With PBE+D3(BJ), we obtain for tetragonal MgIn₃ in P4/mmm (initial space group Cmmm) an E_f of -0.05 eV per atom.

With SevenNet-l3i5 (machine-learned potential), we obtain for monoclinic AlGa₅P₆ in Cm an E_f of -0.46 eV per atom.

With DFT-r2SCAN, we obtain for rhombohedral NaAgClBr in R3m an E_f of -1.28 eV per atom.

Calculations on trigonal Cd₂SbBr in P3m1 with DFT-PBEsol yield an E_f of -0.25 eV per atom.

Calculations on NiSi in P63/mmc with DFT-PBE (remark: doubtful: it includes the strain energy of another functional's geometry) yield an E_f of -0.01 eV per atom. In experiments on NiSi (Pnma), the formation enthalpy is -85.9 kJ/mol.

With DFT-PBEsol, we obtain for tetragonal YScAlN₃ in I4mm an E_f of -1.55 eV per atom.

With DFT-PBEsol, we obtain for monoclinic In₈P₃As₅ in Pm (Pm site ordering, fraction of unlike pairs = 50%) an E_f of -0.21 eV per atom.

Calculations on Mg2Cd3STe4 in Cm with PET-MAD-S 1.6 (machine-learned potential) yield an E_f of -0.85 eV per atom.